At the DFT (r2SCAN) level, BiSrO₂Br in Cmcm (temperature: 300 K) shows a frequency ω at which the normalized cumulative κL of 100 nm grains reaches 50% of 58 cm-1 and a frequency ω at which the normalized cumulative κL of 100 nm grains reaches 90% of 359 cm-1.
According to DFT (r2SCAN), NaTmGeO4 in Pnma has a static dielectric constant of 8.